Calculated properties

Sc₄GaN₅ (space group No. 87)
functional: MACE-MPA-0 (machine-learned potential)
shear modulus (VRH average): 131.7 GPa
E_Hill: 322.6 GPa
C11: 355.7 GPa
C12: 118.9 GPa
C13: 114.3 GPa
C33: 353.6 GPa

Al₃Ga₂N₅ (space group No. 119)
functional: PBEsol
shear modulus (VRH average): 113.5 GPa
E_Hill: 285.6 GPa
C11: 386.2 GPa
C12: 50.41 GPa
C13: 155.0 GPa